Simulation summary

Compound	Symmetry	Theory	Remark	Formation enthalpy [eV atom⁻¹]	expt.
monoclinic MoTi2Ge2	C2/m	PBEsol	-	-0.28	-
orthorhombic Nb2Ta	Cmmm	RPA@r2SCAN	-	0.01	-
alpha-hexacelsian (barium aluminosilicate)	-	AM05	-	-2.92	BaAl2Si2O8 (phase not stated): formation enthalpy = -4222.1 kJ/mol, or -3.3661 eV/atom (298 K)
TaNiSi	F-43m	PBEsol	-	-0.38	-
monoclinic GeHfO4	P21/c	PBEsol	-	-2.56	-
tetragonal Ru3Ti2Zr	P4/mmm	r2SCAN+SOC	-	-0.77	-
tetragonal SnScZn2	P4/mmm	HSE06	doubtful: it includes the strain energy of another functional's geometry	-0.40	-
trigonal PtSn2Zr2S10	P-3m1	r2SCAN+rVV10	-	-1.09	-
rhombohedral Ga2In5P3As4	R3m	HSE06	doubtful: it includes the strain energy of another functional's geometry	-0.35	-
tetragonal Al2Cu3	I4/mmm	PET-OMAD-S (machine-learned potential)	-	-0.20	Al2Cu3 (phase not stated): formation enthalpy = -26.2 kcal/mol, or -0.227 eV/atom (298 K)
hexagonal RhLaP	P-6m2	HSE06	doubtful: it includes the strain energy of another functional's geometry	-1.42	-
hexagonal Al2Pd	P-62m	PBEsol	-	-0.61	-